- α-cristobalite SiO$_2$(101) with 4.9 NH$_2$ per 100 Å², etch step (*O)3SiF + HF(g) + H2O(g) → (*O)2SiF2 + *OH + H2O(g) (HF breaking the Si-O back bond, with H2O as the proton's relay), cell area 1.63 nm²: rev-vdW-DF2//r2SCAN+rVV10 (remark: r2SCAN+rVV10 missed its lab check on barriers; a proton is already shared or passed in the adsorbed state; other bonds change too; the surface is metastable, as it has a lower form) activation barrier (from the adsorbed state) 1.34 eV